| Crystal | Functional | Remark | Standard deviation σ across sites of the energy of H bound as O–H beside two trapped electrons with respect to hydridic H, both at charge -1 [eV] |
|---|---|---|---|
| interstitial H in amorphous In-Ta-O with an In/Ta atomic ratio of 5/1 | HSE06 | a learned potential made the glass; not checked against measurements; some of its traps are shallow in r2SCAN, and may ionise in a larger cell | 0.44 |